First-principles data

triclinic Hg7MoAs6P6O (P1) by r2SCAN+rVV10 → compression modulus 29 GPa
SrNdScGeO6 (Pc), (010) surface by r2SCAN → surface formation energy 1.30 J/m²
tetragonal ordered Ge0.2Si0.8C (I-4) by DD-r2SCANH with spin-orbit coupling → DD-r2SCANH minimum direct gap minus fundamental gap 0.61 eV
orthorhombic Cd2HgSe2S (Cmc21) by DD-RSH-CAM with spin-orbit coupling → calculated DD-RSH-CAM minimum direct gap minus fundamental gap 0.00 eV
La2YMgSiN5 (P-1) by r2SCAN+rVV10 → E_f -1.53 eV per atom
perovskite lanthanum vanadite (Pnma), neutral missing O atom (Va_O) by r2SCAN+U → change in net spin moment caused by a single vacancy 0.00 μB
monoclinic ordered BiCd0.5Zn0.5O2Br0.5Cl0.5 (Pm) by r2SCAN+rVV10 → G-modulus 21 GPa, tensile modulus 55 GPa
ScHf4Te4 (I4/m) by PBEsol → G-modulus 42 GPa, tensile modulus 108 GPa
orthorhombic PtHo2Ge6 (Cmce) by r2SCAN → volume 19.6 Å3/atom
MgS (P63/mmc) by r2SCAN → volumetric mass density 2.22 g/cm³, formation energy ΔEcp relative to the most competing phases 48 meV per atom, E_coh per atom 3.96 eV per atom; vs lab value: MgS (Fm-3m): cohesive energy 185 kcal/mol (six-coordinate structure); MgS (cubic, Fm-3m): density 2.68 g/cm³ (298 K)
HfNi4Zn (F-43m), (110) surface, no spin by r2SCAN → surface formation energy 2.30 J/m²
TiVGaC (Pnma) by r2SCAN → magnetization M 0.00 μ_B/atom
skutterudite iridium triantimonide by the study of doping limits (r2SCAN+rVV10, against HSE06's band edges) → p-type Fermi-level pinning energy above the valence-band maximum -0.91 eV, depth of the n-type pinning level below the bottom of the conduction band -0.59 eV
trigonal NiCu2Ge (P-3m1), (10-11) facet by r2SCAN → surface formation energy 1.27 J/m²
hexagonal GaPd2Y (P63/mmc), (10-13) facet by PBEsol → surface formation energy 1.35 J/m²
triclinic Hf3Sc4O12 (P1) by r2SCAN → E_f -3.81 eV per atom
tetragonal Ti4O5 (I4/m) by r2SCAN+U → volumetric mass density 4.74 g/cm³, formation energy ΔEcp relative to the most competing phases 10 meV per atom
monoclinic VAuO4 (C2/c) by r2SCAN → calculated energy band gap 0.97 eV
LiV6O7 (R-3) by r2SCAN → volume 9.5 Å3/atom
Cu2Th3S7 (P63), (10-11) surface by r2SCAN (remark: may be polar) → surface formation energy 0.83 J/m²
orthorhombic AuPdLaBa (Pmmn) by r2SCAN+rVV10 → E_surf for the lowest-energy termination of the most easily formed face 0.42 J/m², WF of the most easily formed facet in its most stable termination 2.28 eV
orthorhombic Ti7B4O3 (Immm) by r2SCAN → G-modulus 149 GPa, tensile modulus 366 GPa
tetragonal ordered Ba0.5Sr0.5SiP2 (I-4) by HSEsol → calculated minimum vertical gap between the valence and conduction bands 1.54 eV, calculated energy gap including spin-orbit interaction 1.54 eV, volumetric mass density 3.64 g/cm³, formation energy ΔEcp relative to the most competing phases 38 meV per atom
orthorhombic Cu2BaO4 (Cmmm) by r2SCAN+U → volume 15.7 Å3/atom